DFT results

Formula	Space group	System	Theory	Remark	Result
AlGaPSb	#10	-	DFT-PBEsol	-	V/N 24.7 A^3/atom
D019 GaMn₃	#194	point defect Na_{Mn}, 1 in 18	PET-OMat-S (machine-learned potential)	not the ground state	energy of substitution 2.47 eV
Ru₂HfSi₂(100) slab	#139	4.0 Å film	DFT-r2SCAN	-	vacuum work function 4.82 eV
Ag2Cu7	P-31m	(11-20) surface, 9.1 Å film	DFT-HSE06	doubtful	vacuum work function 4.34 eV
hexagonal LuH₃	-	point defect Ca_{Lu}, 1 in 6	DFT-PBEsol	-	calculated energy gap between occupied and unoccupied states 0.000 eV
Ti₂Hf₅C₃N₄	#160	point defect Zr_{Hf} (site 5 of 5), 20% Zr	v2-sregTM	-	DOS within ~0.4 eV of EF 0.276 states/eV per atom
Al₅Ga₃P₂As₆	#160	point defect In_{Al} (site 4 of 5), 1 in 15	DFT-r2SCAN	-	energy of substitution 0.66 eV
CoMg₄	#15	point defect Mn_{Co}, 1 in 6	DFT-r2SCAN	-	DOS within ~0.4 eV of EF 0.422 states/eV per atom; spin polarization near the Fermi level -20.63 %; total magnetic moment per cell 10.45 μ_B; largest on-site spin moment 3.947 μ_B